Computed values

AsIn<sub>4</sub>PSb<sub>2</sub> (space group #42) by DFT (r2SCAN) => volume 31.0 Å³/atom